Computed values

Task: estimate the WC result for hexagonal NbP (niobium phosphide) in #194 (remark: doubtful).
Answer: mean carrier speed at the Fermi energy 2.954 10⁵ m/s

Task: estimate the DFT-PBE result for trigonal AuNiPdSn in #156.
Answer: mean carrier speed at the Fermi energy 3.972 10⁵ m/s

Task: estimate the DFT-PBE result for tetragonal AgAl3 in #123 (remark: doubtful).
Answer: mean carrier speed at the Fermi energy 10.95 10⁵ m/s

Q: What does DFT-PBEsol give for hexagonal Si (silicon) in #194 (remark: doubtful)?
A: The mean carrier speed at the Fermi energy is 14.46 10⁵ m/s.

Task: estimate the DFT-PBEsol result for hexagonal NiCu in #187.
Answer: mean carrier speed at the Fermi energy 3.451 10⁵ m/s and maximum site-projected spin moment 0.124 μ_B

Task: estimate the WC result for hexagonal close-packed tin (under an applied pressure of 4.5 GPa) (remark: doubtful).
Answer: mean carrier speed at the Fermi energy 13.40 10⁵ m/s

Q: What does SCAN give for hexagonal ZrN (zirconium nitride) in #194 (-0.5% (11-20) biaxial strain) (remark: doubtful)?
A: The mean carrier speed at the Fermi energy is 4.729 10⁵ m/s.

Task: estimate the PBE+D3(BJ) result for trigonal SnBiF in #156 (remark: doubtful).
Answer: mean carrier speed at the Fermi energy 6.724 10⁵ m/s

Q: What does DFT-PBE give for cubic AuAg2 in #225?
A: The mean carrier speed at the Fermi energy is 11.13 10⁵ m/s, the elastic stiffness c11 is 64.53 GPa, the elastic stiffness c12 is 71.58 GPa and the elastic stiffness c44 is -4.57 GPa.

Task: estimate the DFT-PBE result for cubic PtCu3 in #221 (remark: doubtful).
Answer: mean carrier speed at the Fermi energy 5.230 10⁵ m/s

Task: estimate the DFT-PBE result for CuIn in P4/mmm (remark: doubtful).
Answer: mean carrier speed at the Fermi energy 11.10 10⁵ m/s

Task: estimate the DFT-r2SCAN result for Nb2CN in P4/mmm (+4.5% shear strain between [001] and [110]).
Answer: mean carrier speed at the Fermi energy 7.903 10⁵ m/s, strain energy 9.871 meV per atom and shear stress τ 6.534 GPa

Task: estimate the DFT-PBE result for cubic TcO3 (technetium trioxide) in #221.
Answer: mean carrier speed at the Fermi energy 7.396 10⁵ m/s, isotropic shear modulus μ (Hill approximation) 116.8 GPa, aggregate Young's modulus Y (VRH) 296.5 GPa, elastic stiffness c11 536.6 GPa, elastic stiffness c12 53.17 GPa and elastic stiffness c44 68.37 GPa

Task: estimate the DFT-PBE result for hexagonal HfCrN2 in #187 (remark: doubtful).
Answer: mean carrier speed at the Fermi energy 2.793 10⁵ m/s

Task: estimate the PW91 result for L12 LuAl3 in Pm-3m (on the lattice of LuGa3) (remark: doubtful).
Answer: mean carrier speed at the Fermi energy 6.882 10⁵ m/s

Q: What does DFT-r2SCAN give for hcp magnesium (under an applied pressure of 8 GPa) (remark: doubtful)?
A: The mean carrier speed at the Fermi energy is 9.022 10⁵ m/s.